Computed values

We ran r2SCAN+U on Mg2NiO3 [Immm] (temperature: 300, grain: 20) and found that its four-phonon contribution to the total scattering rate of heat-carrying phonons at 300 K (BTE, r2SCAN+U) is 5.9 % and its Λ$_{50}$ (r2SCAN+U phonon BTE, 300 K) is 154.4 nm.

When beta-lithium nitride (temperature: 300, bands: hse06, doping: 19) is calculated with Boltzmann transport at a constant relaxation time (r2SCAN's bands fitted to HSE06's, with spin-orbit coupling), the S (n$_{e}$ = 10¹⁹ cm⁻³, T = 300 K, constant τ) is -229 uV/K, the transport effective mass at an electron density of 10¹⁹ cm⁻³ and 300 K is 0.36 m₀, the electron Fermi-surface complexity factor (carrier density 10¹⁹ cm⁻³, T = 300 K) is 2.0, the n-type PF_max (300 K, τ = 10 fs) is 5.1 μW/(cm K²), the peak thermoelectric power factor (PF) for electrons along the most favorable axis at 300 K with a constant relaxation time of 10 fs is 6.6 μW/(cm K²) and the n-type PF_best/PF_worst at 300 K and the optimal doping for the best axis is 1.5.